First-principles data

short-circuited metal-insulator-metal stack (metal: W(110), insulator: wurtzite Al₀.₆₇Sc₀.₃₃N(0001)), 8 cation planes thick, ordered alloy with zigzag chains of the rarer cation, bcc W strained to fit the film, abrupt single-domain model, with 2/3 N added for each outermost cation at its top interface, polarized away from the top interface, at the interface that the polarization points away from
functional: r2SCAN+rVV10
remark: not checked against measurements; an electrode reconstructed
areal density of Sc(film)–W(electrode) contacts: 13.3 per nm²
min. contact length (film Sc to electrode W): 3.16 Å
avg. contact length, film Sc to electrode W: 3.54 Å